DFT results

A C atom (bonded to 2 F and C, and to Si of the surface) of intact adsorbed hexafluorobutadiene on bare C54-TiSi2(001) (coverage 0.64 per nm²) was studied in RPBE ΔSCF on r²SCAN+rVV10 geometries (remark: its lab check passed, but had no case like this; the thin slab distorts; the surface is metastable, as it has a lower form; at best metastable, as a reacted form is lower), where its BE(C 1s) relative to the Fermi edge with single-line experimental calibration equals 288.11 eV. Within transition-state theory on optB88-vdW//r²SCAN+rVV10, the reaction [C3H7O]* + HfCl4 → Cl* + [C3H7O]HfCl3* at a full inhibitor layer of isopropanol (bound by iPrOH → C3H7O* + ½ H2; 3.8 per nm²), less one molecule per cell, on clean Ru(0001) (at a gas pressure of 10 Pa, in a 1.57 nm² simulation cell) (remark: not checked against measurements; a higher saddle may lie on the way; an unconfirmed saddle; the product can fall back, so it assumes a further step that takes 1 s; the separated products may be too high; with estimated vibrations) is found to have a log10 of the net rate per site in s⁻¹ at 150 °C, ignoring competing reactions of -2.8, a log10 of the net rate per site in s⁻¹ at 250 °C, ignoring competing reactions of -2.3 and a log10 of the net rate per site in s⁻¹ at 350 °C, ignoring competing reactions of -1.9. Within r²SCAN-D4/SMD//B3LYP-D4 with no outer waters, the aqueous half-reaction [MoOF4(H2O)]⁻ + H⁺ + e⁻ ⇌ [MoF4(OH)(H2O)]⁻ (remark: the same calculation in ωB97M-V/SMD missed its lab check; the method's mean absolute error on like measurements is 0.26 V) is found to have a standard redox potential (vs. SHE) of -0.70 V. An In atom (with a share of the trapped electrons; neighbours O at 2.05, 2.25 and 2.35 Å; H at 2.23 Å; nearest metal In at 2.91 Å; 1.71 Å from the defect) at an O vacancy holding one H (charge -1; as H on metal; the missing O was bonded to 3 In and 1 Ga; nearest metals In at 1.7 Å, Ga at 2.2 Å, In at 2.2 Å, Ga at 2.5 Å and Ga at 3.5 Å) in amorphous ternary oxide containing indium and gallium in a mole ratio of 2 to 1 was studied in HSE06 ΔSCF on r²SCAN geometries (remark: not checked against measurements; a learned potential made the glass; metals trap two of the electrons, and in HSE06 such forms are almost never as stable as charge +1; without the cell's charged background, about 0.2 eV higher per unit of positive charge), where its In 3d BE shift vs. mean In BE of the defect-free film equals -0.12 eV. Br on N's site in free-standing monolayer h-BN was studied in rev-vdW-DF2 (remark: a lower bound, as the guest's own compounds aren't counted; not checked against measurements), where its E_f(q = 0), B-rich, μ_Br = μ(solid Br) equals 2.70 eV and its E_f(q = 0), N-rich, μ_Br = μ(solid Br) equals 5.25 eV. An interstitial Na atom in cubic strontium titanate was studied in DFT-HSE06 (remark: a lower state may be missing; this method missed its lab check), where its most positive stable charge state equals 1 e and its lower end of the stable charge-state range equals 0.00 e. Within HSE06 on r²SCAN geometries, an O atom (bonded to 1 In, 1 Ga and 1 Zn; 2.59 Å from the defect) at an O vacancy holding one H (charge +1; as H on metal; the missing O was bonded to 1 Ga and 2 Zn; nearest metals Ga at 1.9 Å, Zn at 2.1 Å, Zn at 2.2 Å, Zn at 3.0 Å and Ga at 3.0 Å) in a-InGaZnO4 at a low density of 5.24 g/cm³ (remark: such values missed their lab check; a learned potential made the glass; includes a lasting rearrangement of the glass) is found to have a C_Q(¹⁷O) of 4.87 MHz. An O atom (neighbours Ga at 1.85 Å (which has 4 O), Ga at 1.85 Å (4 O), Zn at 2.02 Å (3 O); 3.46 Å from the defect) at an O vacancy (charge 0; the missing O was bonded to 1 Ga and 2 Zn; nearest metals Ga at 1.5 Å, Zn at 1.6 Å, Zn at 2.6 Å, Ga at 2.9 Å and Zn at 3.7 Å) in amorphous In-Ga-Zn oxide (In:Ga:Zn = 1:3:6) was studied in HSE06 ΔSCF on r²SCAN geometries (remark: not checked against measurements; a learned potential made the glass; includes a lasting rearrangement of the glass), where its O 1s BE shift vs. mean O BE of the defect-free film equals -0.21 eV. Within LAK on r²SCAN geometries, an H on metal at an O vacancy holding two H (charge +2) in amorphous In-Ga-Zn oxide (In:Ga:Zn = 4:1:1) (remark: such values missed their lab check, which had only other elements; a learned potential made the glass; some sites include a lasting rearrangement of the glass) is found to have an avg. absolute ²H QCC (C_Q, 4 sites) of 0.033 MHz, a min. absolute ²H QCC (C_Q, 4 sites) of 0.018 MHz, an unsigned quadrupolar coupling C_Q of the ²H nucleus, greatest value among 4 sites of 0.052 MHz and a variability (1 SD) in the magnitude of the ²H QCC (C_Q) across 4 sites of 0.015 MHz. Within transition-state theory on optB88-vdW//r²SCAN+rVV10, the reaction [C5H7O2]* + Ru(EtCp)(NC4H4) → EtCp* + [C5H7O2]Ru(NC4H4) (Ru(EtCp)(NC4H4) = (ethylcyclopentadienyl)(pyrrolyl)ruthenium) at a full inhibitor layer of acetylacetone (enol) (bound by Hacac + NH2* → C5H7O2* + NH3; 3.4 per nm²) on amorphous Si3N4 surface with 4.3 NH2 nm⁻² and 4.3 NH nm⁻² (at a gas pressure of 10 Pa, in a 1.16 nm² simulation cell) (remark: not checked against measurements; from a constrained structure, not a true saddle; its edge-sharing tetrahedra may be unusually reactive; one patch of a glass that a learned potential made; the slab has a lower form; with estimated vibrations) is found to have a log10 of the first-order rate constant for reaction of the adsorbed species, in s⁻¹, at 250 °C of -56.9. Within DD-PBE0 + transition-state theory with r²SCAN prefactors, H interstitial in amorphous In-Ga-O (In:Ga = 1:1) (180-atom supercell, sample 8) (remark: a learned potential made the glass; the activation energy is too high, to judge by measurements) is found to have an Ea(D) of the defect (q = +1, 100–400 °C) of 1.57 eV and a log10 of the pre-exponential factor of the diffusion coefficient in cm²/s, q = +1, from 100 to 400 °C of -0.5. single Au atom on freestanding 1H-WS2 monolayer with two adjacent S column vacancies (four S atoms missing) was studied in HSE06+rVV10 on r²SCAN+rVV10 geometries (remark: the same calculation in r2SCAN+rVV10 missed its lab check; a lower state that displaces an atom of the sheet isn't counted), where its adsorption energy at the most stable site, relative to the isolated atom (positive = bound) equals 3.40 eV and its energy at the most stable site relative to an adatom on the pristine sheet equals -2.67 eV. A Ga atom (bonded to 6 O; 2.61 Å from the defect) at interstitial H (charge -1; as a hydroxyl; nearest metals In at 2.6 Å, Ga at 2.6 Å, Ga at 2.8 Å, In at 2.8 Å and In at 3.1 Å) in amorphous 10:1:1 indium-gallium-zinc oxide was studied in LAK on r²SCAN geometries (remark: such values missed their lab check; a learned potential made the glass; it may ionize in a larger cell; metals trap two of the electrons, and in HSE06 such forms are almost never as stable as charge +1; includes a lasting rearrangement of the glass; the sign means little, as η is near 1), where its C_Q (e²qQ/h) of ⁷¹Ga equals -10.9 MHz. Within DFT-HSE06, a missing O atom in rutile tin dioxide (charge +1, spin 1/2, about C2v symmetry, nucleus: Sn with 5 O at 2.01 to 2.06 Å, with the most spin, mean of 2 alike) (remark: the isotropic part lacks core polarization) is found to have a smallest-magnitude principal value of the ¹¹⁹Sn hyperfine tensor of -2600 MHz, an intermediate-magnitude principal value of the ¹¹⁹Sn hyperfine tensor of -2603 MHz and a largest-magnitude principal value of the ¹¹⁹Sn hyperfine tensor of -2814 MHz. Within HSE06-D3(BJ)//r²SCAN+rVV10, the reaction O-H* + HfCl4 → O-HfCl3* + HCl (first ligand exchange) on hydroxyl-covered β-Ga2O3(010) surface bearing 5.8 terminal and 5.8 bridging OH groups nm⁻² (1.37 nm² slab cell) (remark: not checked against measurements) is found to have a binding energy before reaction (negative if bound) of -2.69 eV, an energy of the separated products relative to the separated reactants of -0.88 eV, an overall reaction energy at the best site found, separated reactants to separated products of -2.13 eV, an energy of reaction from isolated reactants to adsorbed products, before any product desorbs of -1.01 eV and an energy needed to release the adsorbed product into the gas phase of 0.13 eV. Substitutional Al on the Zr site in rhombohedral ordered PbZr0.5Ti0.5O3 (R3m) was studied in DFT-HSE06 (remark: the host's gap is unsure; not checked against measurements), where its (-1/+3) level relative to the valence band maximum equals 0.44 eV and its (-1/+3) level's depth below the conduction band minimum equals 3.49 eV. Within DFT-HSE06, substitutional O on the As site in aluminum arsenide (AlAs) (ground-state structure at each charge state q) (remark: not checked against measurements) is found to have an acceptor ionization energy (-1/0) of 1.42 eV, a dε(0/-1)/dP, referenced to the VBM of -20 meV/GPa and a ∂(E_CBM − ε(0/-1))/∂P of -1 meV/GPa. 3C-SiC (F-43m) with Al on 3.12% of the C sites (1.5×10²¹ cm⁻³) (periodic array of neutral dopants, at the undoped r2SCAN lattice, no spin-orbit coupling) was studied in LAK on r²SCAN geometries (remark: not checked against measurements; the valence band edge is ill-defined), where its calculated mean energy of the second-lowest majority-spin impurity band in the gap (above the valence band edge) equals 1.07 eV, its calculated bottom of the second-lowest majority-spin impurity band in the gap (above the valence band edge) equals 0.97 eV, its calculated top of the second-lowest majority-spin impurity band in the gap (above the valence band edge) equals 1.23 eV, its filling of the second-lowest majority-spin impurity band in the gap equals 100 %, its share on Al of the second-lowest majority-spin impurity band in the gap equals 20 % and its neighbor-atom character around Al of the second-lowest in-gap impurity band in the majority-spin channel equals 29 %. Within PBEsol on r²SCAN geometries, an Mo atom dissolved interstitially in amorphous AlN (charge state 0, averaged over the lowest-energy site in each cell) (remark: not checked against measurements; a learned potential made the glass; charge or spin leaves the guest in some cells) is found to have a formation energy in the Mo-rich limit (bulk Mo reference) of 3.52 eV and a solution energy relative to an isolated Mo atom of -3.60 eV. Fe on Ga's site next to a vacancy of Ga in wurtzite GaN (P63mc) (charge -3, spin 5/2, about C1 symmetry, nucleus: Ga with 4 N at 1.85 to 1.99 Å, 3.14 Å from the atom with the most spin) was studied in DFT-HSE06 (remark: the isotropic part lacks core polarization), where its ⁶⁹Ga A-tensor eigenvalue of least magnitude equals 17.2 MHz, its ⁶⁹Ga A-tensor eigenvalue of intermediate magnitude equals 17.9 MHz and its largest-magnitude principal value of the ⁶⁹Ga hyperfine tensor equals 22.3 MHz. Within ωB97M-V//ωB97X-D3(BJ), the gas-phase reaction Ti(NH2)⁻ → Ti⁻ + NH2 (remark: not checked against measurements) is found to have a 0 K dissociation energy of 3.94 eV. Within transition-state theory on r²SCAN+rVV10, the reaction Si-H + HCl → Si-Cl + H2 of one molecule with one Si-H bond in hydrogenated amorphous silicon-carbon alloy (a-SiC:H) with 42 at.% H (model composition Si40C44H60) (for one representative 1.48 Å bond, attacked Si with Si–H 1.48 Å and Si–C 1.85, 1.87 and 1.89 Å, leaving H bonded to 1 Si) (remark: not checked against measurements; the glass is a bond-switching model; no tunnelling or back reaction) is found to have a decadic logarithm of the kinetic prefactor in s⁻¹ with the zero-point vibrational term at 25 °C of 12.4, a log10(k/s⁻¹) at 400 °C, with the molecule already next to the bond of 0.2, a log10 of the rate in s⁻¹, normalized per bond, at the equilibrium gas loading for 1 bar and 400 °C of -7.7, a decadic logarithm of the kinetic prefactor in s⁻¹ with the zero-point vibrational term at 400 °C of 12.5, a log10(k/s⁻¹) at 900 °C, with the molecule already next to the bond of 5.5 and a log10 of the rate in s⁻¹, normalized per bond, at the equilibrium gas loading for 1 bar and 900 °C of -2.0. lanthanum-doped tetragonal ZrO2 (space group P42/nmc) with La on 12.5% of its cation sites and compensating vacancies on 3.12% of its O sites (+2% biaxial strain relative to the polar phase's (001) plane, lowest-energy orientation for this phase, one Zr28La4O62 SQS cell) was studied in r²SCAN+rVV10 (remark: this method missed its lab check; the tetragonal cell is distorted, and is tetragonal only on average), where its εr^S (static, mean) equals 31.3, its static relative permittivity perpendicular to the film plane, strain held fixed, 4-fold axis lying in the plane equals 36.0, its ε_min^S (static, smallest principal value) equals 23.6, its middle principal static relative permittivity at fixed strain equals 32.1 and its highest principal static relative permittivity at constant strain equals 38.3. Within RPBE on rescaled rev-vdW-DF2 geometries, Sn-substituted Pt(111) (one host atom replaced in the top layer) (remark: the same calculation in rev-vdW-DF2 missed its lab check on pure metals) is found to have a substitution energy referenced to solid α-Sn and solid Pt of -1.94 eV and an E_segr from a like site at 4.6 Å depth to this site (negative if exothermic) of -0.70 eV. Cu (Fm-3m) (in shear on (111) along [11-2], other stresses relaxed) was studied in DFT-r2SCAN, where its min. Cu-Cu distance at max. stress (neighbors defined at zero strain) equals 2.48 Å and its length of the longest original Cu–Cu bond at the stress maximum equals 2.66 Å. the gas-phase dissociation WCp(CO)(NO)⁻ → W(CO)(NO)⁻ + Cp was studied in ωB97M-V//ωB97X-D3(BJ) (remark: not checked against measurements; spin-contaminated), where its 0 K dissociation energy equals 5.00 eV. the reaction RhO(MeCp)* → Rh(MeCp)* + O* on Rh(111) was studied in harmonic transition-state theory on RPBE//rev-vdW-DF2, where its decadic logarithm of the forward rate coefficient in s⁻¹ at 200 °C equals 12.5, its decadic logarithm of the forward rate coefficient in s⁻¹ at 300 °C equals 12.6, its decadic logarithm of the forward rate coefficient in s⁻¹ at 400 °C equals 12.7 and its log10 kb (s⁻¹ per site, unit coverages) at 300 °C equals 9.4. Within RPBE + harmonic transition-state theory on rescaled rev-vdW-DF2 geometries and vibrations, inward N diffusion at Mo(110) (N areal density 1.8 nm⁻², from the energetically preferred site in the top 2.15 Å to that 2.15–4.3 Å below the surface) is found to have a log₁₀ rate constant (s⁻¹) at 200 °C of -2.7, a log₁₀ rate constant (s⁻¹) at 300 °C of 0.0 and a log₁₀ rate constant (s⁻¹) at 400 °C of 1.9. CoSi2(111), Si-terminated: cyclo[C(CHCH3)CHCHCHCH]* → CH3CHC(CH)CHCHCH* was studied in harmonic transition-state theory on optB88-vdW//rev-vdW-DF2 (remark: the same calculation in rev-vdW-DF2 missed its lab check on barriers), where its decadic logarithm of the forward rate coefficient in s⁻¹ at 200 °C equals 2.4, its decadic logarithm of the forward rate coefficient in s⁻¹ at 300 °C equals 4.2, its decadic logarithm of the forward rate coefficient in s⁻¹ at 400 °C equals 5.4, its 300 °C reverse rate constant, log10(k/s⁻¹) equals 6.4 and its common logarithm of the reaction probability per molecule striking the surface from the gas at 300 °C equals -1.0. Within ωB97M-V//ωB97X-D3(BJ), the gas-phase dissociative ionization e⁻ + GeH3Et → GeH3⁺ + C2H5 + 2 e⁻ (remark: not checked against measurements) is found to have a thermodynamic threshold (T = 0 K) of 11.03 eV. the gas-phase reaction PtCl2(PMe3)2 → PtCl2(PMe3) + PMe3 was studied in PBE0-D3(BJ), where its r(Pt-P), leaving ligand, reactant geometry equals 2.292 Å, its total bond order to the leaving ligand (Wiberg-Mayer analysis) equals 0.53, its relaxed force constant of the cleaved bond, before cleavage equals 178 N/m, its Σq_Bader over the atoms of the leaving ligand, reactant state equals 0.43 e and its vertical electronic dissociation energy (unrelaxed fragments) equals 261 kJ mol⁻¹. [AlF(OH)(H2O)4]⁺(aq) (singlet with an octahedral ligand arrangement) was studied in B3LYP-D4/C-PCM with no outer waters, where its maximum harmonic frequency ω_max equals 3852 1/cm.